Hg2PaCl5 (I4/mmm)
functional: r2SCAN+rVV10
mercury 5d density of states at the Fermi energy per eV per mercury atom: 0.004
protactinium 6d density of states at the Fermi energy per eV per protactinium atom: 0.002
protactinium 5f density of states at the Fermi energy per eV per protactinium atom: 4.85
chlorine 3p density of states at the Fermi energy per eV per chlorine atom: 0.001

RaSrEuBiO6 (P-1)
functional: r²SCAN
magnetization: 0.43 T

Pt4Ni7 (No. 2)
functional: r²SCAN
elastic stiffness constant C24: 11.5 GPa
elastic stiffness constant C25: 8.0 GPa
elastic stiffness constant C26: -25.0 GPa
elastic stiffness constant C34: -23.3 GPa
elastic stiffness constant C35: 8.6 GPa
elastic stiffness constant C36: 24.5 GPa

SrCa3Pd8 (R3m)
functional: r²SCAN
shear modulus: 37.4 GPa
Young's modulus: 99.9 GPa
Poisson coefficient: 0.33
ρ: 7.65 g/cm³
bulk modulus B: 101 GPa
universal elastic anisotropy (AU): 0.30

ZrRuGa5 (P4/mmm)
functional: r²SCAN
shortest Ru–Ga bond length: 2.49 Å
shortest Ga–Ga bond length: 2.71 Å
shortest Zr–Ga bond length: 2.91 Å

MoTiNiO6 (No. 102)
functional: r2SCAN+U
formation enthalpy: -2.2 eV atom⁻¹

Co5GaS8 (F-43m)
functional: r²SCAN
Co 3d PDOS per atom integrated over occupied states: 7.7
barycentre of the filled part of the Co 3d band referenced to the valence band edge Ev: -2.30 eV
Ga 4s PDOS per atom integrated over occupied states: 1.0
barycentre of the filled part of the Ga 4s band referenced to the valence band edge Ev: -8.98 eV
Ga 4p PDOS per atom integrated over occupied states: 1.7
S 3p PDOS per atom integrated over occupied states: 4.6

CaNb2Ga4 (I4/mmm)
functional: r²SCAN
plasma frequency: 4.07 eV
root mean square (RMS) electron velocity on the Fermi surface: 4.24 ×10⁵ m/s
resistivity–mean free path product (ρλ): 15.0 ×10⁻¹⁶ Ω m²
ωp,min: 3.74 eV
largest principal value of ωp: 4.66 eV
resistivity scaling figure of merit ρλ for the best axis: 11.2 ×10⁻¹⁶ Ω m²